First-principles data

| Compound | Case | Functional | Remark | Core-level Ti 2p3/2 binding-energy shift (relative to the substrate's own line) [eV] |
|---|---|---|---|---|
| TiN(111) slab capped by a complete O plane in place of the next N plane, with one O–H bond per three capping O atoms | surface Ti atom (bonded to 3 O, and to 2 O of the adsorbate; 0.9 Å above the adsorbate-free surface's top heavy atom; one of 2 alike) beside intact adsorbed RuO4, coverage = 1.08/nm2 | RPBE ΔSCF on r²SCAN+rVV10 geometries | its lab check passed, but had no case like this; an idealized termination; partly dissociated, with a bond stretched by over 18%; a bond of the surface opens | 0.96 |